DFT results

| compound | symmetry | system | theory | computed band gap Eg [eV] |
|---|---|---|---|---|
| InAl2GaAsPSb2 | P1 | 1 + 1 superlattice | HSE06 | 1.66 |
| orthorhombic ZnAuSr | Pnma | - | HSE06 | 0.00 |
| monoclinic ordered Si0.5Ge0.5O2 | P2_1 | 2 + 2 superlattice | DD-RSH-CAM | 9.42 |
| monoclinic CsHTe | P2_1/m | - | HSE06 | 3.39 |
| orthorhombic Mn2N | Pnnm | - | r2SCAN | 0.00 |
| tetragonal V3Hf | P4/nmm | - | HISS | 0.00 |
| orthorhombic ordered Ba0.5Ca0.5Mg2Sb2 | Cmme | 2 + 2 superlattice | HSE06 | 0.64 |
| BaZrAs2 | P63/mmc | - | HSE06 | 0.00 |